Simulation summary

When Mg2CdZnSe2S2 (C2/m) (2 + 2 superlattice) is calculated with DFT-PBEsol, the CBM effective mass is 0.26 m_e.
When Mg3Zn3SSe5 (Cm) (1 + 1 superlattice) is calculated with DFT-PBE, the CBM effective mass is 0.14 m_e.
When matlockite-type BaFBr (P4/nmm) is calculated with revPBE, the CBM effective mass is 0.58 m_e.
We ran PBE+D3(BJ) on SnSi₂GeO₈ (P-4m2) (periodic 1/1 multilayer) and found that its CBM effective mass is 0.54 m_e.
We ran DFT-PBE on NaCl-type calcium telluride and found that its CBM effective mass is 0.33 m_e.
When Zn₄S₂TeSe (P-4m2) (periodic 2/2 multilayer) is calculated with DFT-PBEsol, the CBM effective mass is 0.13 m_e.
We ran SCAN on CdHgZn2S2Se2 (P3m1) (2 + 2 superlattice) and found that its CBM effective mass is 0.10 m_e.
We ran PBE+D3(BJ) on zirconium(IV) chloride (P2/c) (remark: doubtful) and found that its CBM effective mass is 3.11 m_e.
When MgGeAsP (P-4) (periodic 2/2 multilayer) is calculated with DFT-PBEsol, the CBM effective mass is 0.52 m_e.
We ran DFT-PBEsol on LiAlS2 (P3m1) and found that its CBM effective mass is 0.26 m_e.
We ran WC on Sn₄S₂SeTe (Pm) (remark: doubtful: the gap is so narrow that the bands may be inverted) and found that its CBM effective mass is 0.19 m_e.
We ran DFT-PBEsol on Sn₂SiGeC₄ (P3m1) (periodic 3/3 multilayer) and found that its CBM effective mass is 0.38 m_e.
We ran vdW-DF-cx on In₂GaAlO₆ (R3) and found that its CBM effective mass is 0.22 m_e.
When Al₂VSbO₈ (P3m1) (periodic 1/1 multilayer) is calculated with optB88-vdW, the CBM effective mass is 0.96 m_e.
When SrS2 (I4/mmm) is calculated with GLLB-SC, the CBM effective mass is 0.96 m_e.
We ran DFT-PBE on TaNbN₂ (Imm2) (periodic 3/3 multilayer) and found that its CBM effective mass is 0.50 m_e.
When WMoSe₂S₂ (P-6m2) (periodic 2/2 multilayer) is calculated with GFN1-xTB (tight binding) (remark: doubtful: it relaxed to a cell whose proportions differ from the given one's by over 8%), the CBM effective mass is 0.83 m_e.
We ran PBE+D3(BJ) on Cd₂Zn₂S₃Te (Pmm2) and found that its CBM effective mass is 0.11 m_e.
We ran DFT (r2SCAN) on CdMg₃Se₂S₂ (Pm) (periodic 2/2 multilayer) and found that its CBM effective mass is 0.23 m_e.
When PbTiO3 (Amm2) is calculated with DFT-PBEsol (remark: doubtful), the CBM effective mass is 0.81 m_e.
We ran DFT-PBE on NaLiSb2Se4 (P21/m) (2 + 2 superlattice) and found that its CBM effective mass is 0.08 m_e.
When SnPtSe₂S₂ (Cm) (periodic 1/1 multilayer) is calculated with DFT (LDA) (remark: doubtful: the gap is so narrow that the bands may be inverted), the CBM effective mass is 0.35 m_e.
We ran RPBE on Bi₂ScAlO₆ (R3) (periodic 2/2 multilayer) and found that its CBM effective mass is 0.58 m_e.
When Al₂AsPS₄Se₄ (P2) (periodic 1/1 multilayer) is calculated with PBE+rVV10L, the CBM effective mass is 0.66 m_e.
When Al₂SbAs (Pmc2₁) (periodic 1/1 multilayer) is calculated with DFT-PBE, the CBM effective mass is 0.13 m_e.
We ran DFT (r2SCAN) on LaYLuAlO₆ (R3) (periodic 1/1 multilayer) and found that its CBM effective mass is 0.63 m_e.
When LiBiTiSnO₆ (R3) (periodic 1/1 multilayer) is calculated with DFT-PBEsol, the CBM effective mass is 0.87 m_e.
When MoSeTe (P-6m2) is calculated with PBE+D3(BJ) (remark: doubtful), the CBM effective mass is 0.47 m_e.
When Sn₂Pb₂S₂SeTe (Pm) (periodic 2/2 multilayer) is calculated with WC (remark: doubtful: the gap is so narrow that the bands may be inverted), the CBM effective mass is 0.42 m_e.
When SbAsS₂I₂ (Pmc2₁) (periodic 4/4 multilayer) is calculated with PBE+D3(BJ), the CBM effective mass is 0.31 m_e.
When Al₃P₂As (Cm) is calculated with DFT-PBEsol (remark: doubtful), the CBM effective mass is 0.32 m_e.
When MgAgAs-type TiPtGe is calculated with DFT (LDA), the CBM effective mass is 0.55 m_e.